First-principles data

Q: What does DFT (r2SCAN) give for CaTi4O9 in #85?
A: The mean longitudinal polar phonon is 81 meV.

Task: estimate the DFT (r2SCAN) result for Na3MoO3N in Pmn21.
Answer: mean longitudinal polar phonon 56 meV

Task: estimate the DFT (r2SCAN) result for TmP5 in #11.
Answer: mean longitudinal polar phonon 24 meV

Task: estimate the r2SCAN+rVV10 and r2SCAN result for C3H5NO2SZn in #19.
Answer: mean longitudinal polar phonon 28 meV